{"compound": "Si₃N₄/GaN (polar faces)", "system": "interstitial H (charge +1; 0.2 Å into the amorphous Si3N4 from the interface at the N face (000-1) of GaN; nearest its centre are H at 0.0 Å, N at 1.0 Å and N at 2.3 Å) in a stack", "method": "PBEsol on HSE06 geometries", "remark": "atoms' shifts narrowly missed their lab check; one small model of the interface", "initial-state shift in the 1s binding energy of one nitrogen atom caused by the defect centered 1.0 Å away [eV]": 1.95, "initial-state shift in the 1s binding energy of one nitrogen atom caused by the defect centered 2.3 Å away [eV]": 0.55, "initial-state contribution to the defect-induced Ga 2p binding-energy shift ΔEB, averaged over 2 atoms at a distance of 2.4 Å from the defect center [eV]": 0.85, "initial-state shift in the 2p binding energy of one gallium atom caused by the defect centered 2.5 Å away [eV]": 0.92, "initial-state shift in the 1s binding energy of one nitrogen atom caused by the defect centered 3.0 Å away [eV]": 0.36, "defect-induced initial-state Si 2p binding-energy shift for one atom 3.0 Å from the defect center (lower-valued of 2 site types at that distance) [eV]": 0.31}